| compound | space group | system | functional | remark | result |
|---|---|---|---|---|---|
| Ho-doped polar orthorhombic ZrO₂ (Pca2₁) with Ho on 6.25% of cation sites and charge-compensating vacancies on 1.56% of O sites | - | fully relaxed (zero stress), one Zr₃₀Ho₂O₆₃ SQS realization, single ferroelectric domain, Voigt axes 1 ∥ long lattice vector and 3 ∥ P counted from fluorite | DFT-LDA | not checked against measurements | piezoelectric strain constant d33 -3.5 pm/V; piezoelectric strain constant d31 0.8 pm/V; piezoelectric strain constant d32 -3.4 pm/V; piezoelectric strain constant d15 -1.0 pm/V; piezoelectric strain constant d24 9.6 pm/V; effective thin-film piezoelectric constant d33,f, clamped in plane, along c -4.41 pm/V |
| (100) surface of β-ZrF₄ | - | reaction Zr(CH3CN)* + CH3CN(g) → Zr(CH3CN)2* at a top Zr atom (originally bonded to 6 F), surface unit cell of 1.54 nm² | rev-vdW-DF2//r²SCAN+rVV10 | not checked against measurements | ΔE_rxn for the ligand-uptake step -0.83 eV |
| hexagonal lanthana | - | Ni-for-La substitution, total magnetization (μB): 2 for q = -1, 1 for q = -2, metastable minimum for q = -2 | HISS + one-dimensional multiphonon theory with HSE06 coupling | it has rearranged away from the named sites; one vibration describes it poorly; such values missed their lab check badly, and real capture can be far faster | σn(T = 300 K) for direct multiphonon capture of an electron at a defect of charge -1 4.2e-15 cm² |
| reaction in which H₂SO₅ oxidises the Ge–Ge bond of the germanium model fragment GeH₂(OH)-GeH₃ in an aqueous medium | - | multi-step oxidation pathway, 3 extra explicit waters, 1 mol L⁻¹ pre-associated etchant | LC-ωPBE-D3(BJ)/SMD//B3LYP-D4 | this method missed its lab check; the change with temperature is unreliable; B3LYP-D4 and ωB97M-V disagree, so the saddle may be misplaced; ωB97M-V's barriers for Ge and SiGe are far above those from measured etch rates | log10 of the reaction rate per bond in 1/s from the Eyring equation at 80 °C with the preassociated etchant complex at 1 M -8.9; log10 of the reaction rate per bond in 1/s from the Eyring equation at 130 °C with the preassociated etchant complex at 1 M -7.2 |
| P solute at the Σ13(431)[-111] symmetric tilt grain boundary of fcc Cu | - | dopant on Cu site, 3.07 dopant atoms/nm² | PBEsol + Landauer transport | the same calculation in r2SCAN missed its lab check on pure metals' clean boundaries; may not be converged | excess specific resistance relative to the clean boundary 0.297 fΩ m²; resistance-area product 0.437 fΩ m²; average electron reflection coefficient 33.6 %; specific Landauer conductance (per unit area) 0.7680 ×10¹⁵ S/m² |
| Be | P63/mmc | in tension along [10-10], other stresses relaxed | GGA-PBEsol | the same calculation in r2SCAN missed its lab check | tensile σ_ideal (first true-stress peak) 31.7 GPa |
| beta-Ga₂O₃ (010) (clean surface) | - | C atom (in C4H10AlO; bonded to 3 H and C; 3.2 Å above the adsorbate-free surface's top heavy atom) of reacted AlMe2(OiPr) (split into C4H10AlO (on Ga and O) and CH3 (on Ga)), surface coverage 0.73 nm⁻² | HSE06 ΔSCF on r²SCAN+rVV10 geometries | not checked against measurements; the surface is metastable, as it has a lower form; other products may be lower | carbon 1s core-electron binding energy shift (ΔCEBE) relative to C bonded to 3 H and one C in gaseous (CH3)2AlOCH(CH3)2 -0.36 eV |
| reaction Ti(C6H6)2* → Ti(cyclo[CCHCHCHCHCH])(C6H6)* + H* on Si-terminated C54-TiSi2(111) precovered with 3.9 N(CH3)2 per nm² | - | 1.82 nm² surface supercell | harmonic transition-state theory on r²SCAN+rVV10//rev-vdW-DF2 | the same calculation in rev-vdW-DF2 missed its lab check on clean surfaces' barriers; the surface itself rearranges; the layer rearranges into a higher form than its reference, and a lower one may exist; the search may have missed a lower arrangement of the layer; may be too fast, as any rise to the separated fragments isn't counted | log10(kf/s⁻¹) at 200 °C -7.9; log10(kf/s⁻¹) at 300 °C -4.6; log10(kf/s⁻¹) at 400 °C -2.4; common logarithm of the reaction probability per surface collision from the gas phase at 300 °C, layer blocking not included -16.5 |
| bare wurtzite ZnO(10-10) | - | ordered monolayer of the phosphonic acid C12H24F3O3P (R-PO(OH)2 → RPO3H* + H*, R = 12,12,12-trifluorododecyl, H* on a surface anion), 2.98 molecules per nm², 1 per cell | optB88-vdW on rev-vdW-DF2 geometries | this kind of calculation missed its lab check; such changes were mostly too negative | work function change upon coating (vacuum level shift, no band bending) 0.09 eV |
| ordered Hf₀.₅Zr₀.₅O₂ | Pc, monoclinic | Sc-for-Hf substitution complexed with a Ga-for-Hf substitution, polar orthorhombic phase, Hf and Zr in alternate (001) planes, charge -1, spin 1/2, about C1 symmetry, nucleus: O with 1 Ga at 2.00 Å, 1 Zr at 2.34 Å and 1 Sc at 2.41 Å, with the most spin | r²SCAN on HSE06 geometries | this charge is never the stable one | electric quadrupole interaction constant eQV_zz/h of O-17 -11.7 MHz; spin-up minus spin-down electron count in the atom's Voronoi cell 0.749 electrons |
| reaction Zr(MeCp)2* + H* → Zr(MeCp)* + MeCpH* on Si-terminated ZrSi2(021) (axes c < a < b) | - | MeCpH: 1-methylcyclopentadiene | harmonic transition-state theory on optB88-vdW//rev-vdW-DF2 | the same calculation in rev-vdW-DF2 missed its lab check on barriers; the saddle is only one stage's, and another may be higher; DFT didn't follow the whole path | log10 of the forward rate coefficient in s⁻¹ per surface site at 200 °C, for unit coverages of the reactants -8.9; log10 of the forward rate coefficient in s⁻¹ per surface site at 300 °C, for unit coverages of the reactants -5.0; log10 of the forward rate coefficient in s⁻¹ per surface site at 400 °C, for unit coverages of the reactants -2.3; log10 of the site-normalized backward rate constant in s⁻¹ at unit coverages, 300 °C -4.5 |
| perovskite SrTiO3 with 1 Pb for Sr in 8 formula units | - | stress-free, space group R3, pseudocubic axes a ≤ b ≤ c, single domain at 0 K and fixed strain | GGA-PBEsol | the same calculation in r2SCAN+rVV10 missed its lab check; a very soft mode makes the permittivity uncertain along one axis; the cell is polar, so this may be a frozen ferroelectric's response; omits the quantum motion that keeps real SrTiO3 non-polar | lowest principal static k-value 102; intermediate principal static dielectric constant 215; largest principal static dielectric constant 215 |